Simulation summary

According to r2SCAN meta-GGA, a metal with a share of the trapped electrons at interstitial H (charge -1; with two electrons trapped on metals) in amorphous InGaZnO_x (In/Ga/Zn molar ratio 3/2/1) (remark: such values missed their lab check; a learned potential made the glass; most sites may ionize in a larger cell; some sites aren't minima in HSE06; some sites include a lasting rearrangement of the glass; most sites are probably less stable than at charge +1) has a ⁷¹Ga QCC magnitude (C_Q), avg. of 5 sites where the metal is Ga of 18.5 MHz, a minimum absolute ⁷¹Ga quadrupolar coupling constant C_Q among 5 sites where that atom is Ga of 8.6 MHz, a maximum magnitude of C_Q(⁷¹Ga) over 5 such Ga sites of 23.9 MHz and a 1σ scatter in the magnitude of C_Q(⁷¹Ga) over 5 sites occupied by Ga of 6.1 MHz. At the LAK on r2SCAN geometries level, the metal atom (of those within 4 Å) whose 1s level changes most at an O vacancy (charge +2) in amorphous indium gallium oxide with an atomic In:Ga ratio of 1:5 (remark: such values missed their lab check; a learned potential made the glass; some sites include a lasting rearrangement of the glass) shows a ⁷¹Ga QCC magnitude (C_Q), avg. of 32 sites where the metal is Ga of 24.8 MHz, a minimum absolute ⁷¹Ga quadrupolar coupling constant C_Q among 32 sites where that atom is Ga of 10.6 MHz, a maximum magnitude of C_Q(⁷¹Ga) over 32 such Ga sites of 47.4 MHz, a 1σ scatter in the magnitude of C_Q(⁷¹Ga) over 32 sites occupied by Ga of 8.1 MHz, a mean absolute value of the quadrupole coupling C_Q of ⁷¹Ga at the 28 sites bonded to 4 O atoms of 25.4 MHz and a mean absolute value of the quadrupole coupling C_Q of ⁷¹Ga at the 4 sites bonded to 5 O atoms of 20.9 MHz. At the HSE06 on r2SCAN geometries level, the metal atom (of those within 4 Å) whose 1s level changes most at interstitial H (charge +1) in amorphous InGaZnO_x (In/Ga/Zn molar ratio 1/1/4) (remark: such values missed their lab check; a learned potential made the glass; some sites include a lasting rearrangement of the glass) shows a maximum magnitude of C_Q(⁷¹Ga) over 4 such Ga sites of 23.7 MHz and a 1σ scatter in the magnitude of C_Q(⁷¹Ga) over 4 sites occupied by Ga of 6.5 MHz.